First-principles data

compound	system	functional	kinetic energy of the SiF along the normal (at 100.3 fs) [eV]	kinetic energy of the SiF along the normal (at 125.8 fs) [eV]
Si(100)(2×1) with H–Si–Si–H dimers after replacement of H by F to a coverage of 5.1 × 10¹⁴ atoms/cm²	recoil ejection of SiF from the surface, SiF group with 3 Si–Si bonds to the solid and its Si at 1.52 Å below the outermost atom, launched as a whole with 8.61 eV along the outward normal, 1.18 nm² surface cell, T = 0 K, single trajectory	r²SCAN molecular dynamics	1.10	0.82